Simulation summary

Crystal, Symmetry, System, Functional, Remark, Result
HfZrO4, Pc, "Y on Hf's site next to interstitial H, polar orthorhombic phase, Hf and Zr in alternate (001) planes, charge +1, spin 1/2, about C1 symmetry, nucleus: Zr with 7 O at 2.06 to 2.24 Å, 2.16 Å from the atom with the most spin", DD-PBE0 on HSE06 geometries, -, ⁹¹Zr quadrupole coupling constant CQ 30.1 MHz; spin density integrated over the atom's Voronoi cell -0.021 electrons
α-quartz SiO2, P3221, "Sn on Si's site next to Zr on Si's site, charge +1, spin 1/2, about C1 symmetry, nucleus: Zr with 6 O at 1.89 to 2.74 Å, part of the defect, 2.33 Å from the atom with the most spin", PBEsol on HSE06 geometries, -, ⁹¹Zr quadrupole coupling constant CQ -68.6 MHz; spin density integrated over the atom's Voronoi cell -0.011 electrons
ZrSiO4, "I41/amd, tetragonal", "defect pair of a lanthanum atom occupying a zirconium lattice site and interstitial hydrogen (La_{Zr}–H_{i}), charge +2, spin 1, about C1 symmetry, nucleus: Zr with 8 O at 2.05 to 2.31 Å, 8.31 Å from the atom with the most spin", PBEsol on HSE06 geometries, the defect's images may have set the spin's place, ⁹¹Zr quadrupole coupling constant CQ -27.9 MHz; spin density integrated over the atom's Voronoi cell -0.010 electrons
monoclinic ZrO2, P21/c, "Se on O's site, charge +3, spin 1/2, on the O site with 3 Zr at a mean 2.09 Å, about C1 symmetry, nucleus: Zr with 6 O at 2.03 to 2.33 Å and 1 Se at 2.98 Å, 2.98 Å from the atom with the most spin", PBEsol on HSE06 geometries, this charge is never the stable one, ⁹¹Zr quadrupole coupling constant CQ -52.3 MHz; spin density integrated over the atom's Voronoi cell 0.050 electrons
wurtzite AlN, P63mc, "Zr on Al's site next to a vacancy of N, charge +1, spin 1/2, about Cs symmetry, nucleus: Zr with 4 N at 2.04 to 2.79 Å, part of the defect and with the most spin", HSE06, not checked against measurements, ⁹¹Zr quadrupole coupling constant CQ -28.4 MHz; asymmetry of the EFG tensor 0.60
corundum (Al2O3), -, "defect pair of a chlorine atom occupying an oxygen lattice site and a zirconium atom occupying an aluminum lattice site (ClO–ZrAl), charge +1, spin 1/2, about C1 symmetry, nucleus: Zr with 5 O at 2.01 to 2.27 Å and 1 Cl at 2.39 Å, part of the defect and with the most spin", DD-PBE0 on HSE06 geometries, not checked against measurements, ⁹¹Zr quadrupole coupling constant CQ -72.6 MHz
A-type La2O3, -, "defect pair of an yttrium atom occupying a lanthanum lattice site and a zirconium atom occupying a lanthanum lattice site (YLa–ZrLa), charge 0, spin 1/2, about Cs symmetry, nucleus: Zr with 5 O at 2.06 to 2.13 Å, part of the defect and with the most spin", DD-PBE0 on HSE06 geometries, "this charge is never the stable one; the sign means little, as η is near 1", ⁹¹Zr quadrupole coupling constant CQ -49.2 MHz
m-HfO2, -, "defect pair of a nitrogen atom occupying an oxygen lattice site and a zirconium atom occupying a hafnium lattice site (NO–ZrHf), charge +2, spin 1/2, on the O site with 3 Hf at a mean 2.08 Å, about C1 symmetry, nucleus: Zr with 6 O at 2.04 to 2.28 Å and 1 N at 2.15 Å, part of the defect, 2.15 Å from the atom with the most spin", r²SCAN on HSE06 geometries, -, ⁹¹Zr quadrupole coupling constant CQ 44.6 MHz; spin density integrated over the atom's Voronoi cell -0.008 electrons